DFT results

Calculations on orthorhombic beryllium zinc hydride (Be2ZnH6) (C222, no. 21) with PBEsol yield an electron band mass of 0.54 m_0. With PBEsol, we obtain for rhombohedral magnesium indium titanium sulfide (MgIn2TiS6) (R3, no. 146) (keeping the MgBi2TiS6 lattice) (remark: without LO-TO splitting) a maximum zone-center phonon frequency (no LO-TO splitting) of 301 cm-1. With PET-OMat-S (machine-learned potential), we obtain for In3Al5N8 (P3m1) (+2.25% shear strain between [1-100] and [0001]) an energy relative to the unstrained structure of 1.444 meV atom⁻¹ and a stress in shear of 1.611 GPa. Calculations on monoclinic H4MnO2Br2 (C2/m, no. 12) (+3% strain applied along the [010] axis) with r2SCAN+rVV10 (remark: not the ground state) yield a total magnetic moment per atom of 0.6 μB per atom. Calculations on tetragonal Fe-Co-Pt compound FeCo6Pt7 (P4/mmm, no. 123) with PBE yield a D(E) averaged from about 0.4 eV below to about 0.4 eV above EF of 1.129 states/eV per atom, a spin polarization near the Fermi level of -59.79 % and a highest spin magnetic moment among all atomic sites of 2.981 Bohr magnetons. With r²SCAN, we obtain for monoclinic tin silicide (SnSi5) (P21/m, no. 11) ((001) plane strained biaxially by +1%) a harmonic average of the effective mass of holes over crystal directions of 0.236 m_0, an energy relative to the unstrained structure of 2.642 meV atom⁻¹ and a direction-averaged in-plane stress σip (positive for tension) of 1.867 GPa. With r²SCAN, we obtain for orthorhombic strontium yttrium cobalt oxide (SrYCoO4) (Cmmm, no. 65) (Amm2 ordered phase, 67% dissimilar pairs) (remark: doubtful: the run may have ended in a false, metastable or unconverged electronic or spin state) a D(E) averaged from about 0.4 eV below to about 0.4 eV above EF of 0.222 states/eV per atom, a spin polarization near the Fermi level of -68.76 % and a highest spin magnetic moment among all atomic sites of 2.738 Bohr magnetons. Calculations on CuAu-ordered copper indium sulfide (2 GPa) with LDA (remark: doubtful) yield an elastic stiffness constant C44 of 34.61 GPa, a VRH Poisson's ratio of 0.369, a polycrystalline P-wave velocity of 4.971 km s⁻¹, a transverse sound velocity vt of the polycrystalline aggregate of 2.267 km s⁻¹ and an elastic Debye temperature θD of 280.9 K. Measurements on CuInS2 (chalcopyrite, I-42d) at ambient pressure find a Debye temperature of 273 K (low-temperature limit, T to 0 K).